We ran PET-OMAD-S (machine-learned potential) on Sc$_{3}$In$_{2}$N$_{5}$ in R$\bar{3}$m (+1.2% biaxial strain parallel to (0001)) and found that its mean atomic volume is 11.9 Å3/atom.
When IrRhNiAl$_{3}$ in P4mm is calculated with GGA-PBE, the mean atomic volume is 13.2 Å3/atom.